Calculations on conversion of surface-bound cyclo[CCCHCHCHCH] to cyclo[CCCCHCHCH] by O adatoms, with OH* as co-product, on Mo(321) with RPBE//rev-vdW-DF2 (remark: the barrier may be too low, as DFT didn't follow the whole path) yield an energy barrier measured from the isolated adsorbed reactants of 1.86 eV. Calculations on the reaction Ru(acac)* + H* → Ru* + Hacac* on Ru(10-11) (Hacac: acetylacetone (enol), acac: acetylacetonate) with r²SCAN+rVV10//rev-vdW-DF2 (remark: the same calculation in rev-vdW-DF2 missed its lab check; close to its periodic image, so may depend on the cell's size; the saddle is only one stage's, and another may be higher; DFT didn't follow the whole path) yield an energy barrier measured from the isolated adsorbed reactants of 1.70 eV.